- C8H8Br2CoN4 (space group No. 98): r²SCAN+rVV10 and HSE06 largest longitudinal e 0.00 C/m², largest longitudinal d 0.0 pC/N, size of hydrostatic d 0.0 pC/N, largest longitudinal g 0.0 mV m/N, largest thickness coupling k2 0.0 %, largest shear thickness coupling k2 0.1 %
- La2Hf2O7 (LHO) (space group No. 4): r²SCAN largest longitudinal e 1.99 C/m², size of hydrostatic d 6.5 pC/N, largest longitudinal g 83.3 mV m/N
- K4Au6S5 (space group No. 190): r²SCAN+rVV10 and r²SCAN largest longitudinal e 0.07 C/m², largest longitudinal d 4.5 pC/N, largest shear d 9.0 pC/N, size of hydrostatic d 0.0 pC/N, largest longitudinal g 71.1 mV m/N, largest thickness coupling k2 0.2 %
- Hf3Pd4Bi4 (space group I-42m): r²SCAN largest longitudinal e 0.11 C/m², largest longitudinal d 1.2 pC/N, largest shear d 2.3 pC/N, size of hydrostatic d 0.0 pC/N, largest longitudinal g 5.6 mV m/N, largest thickness coupling k2 0.0 %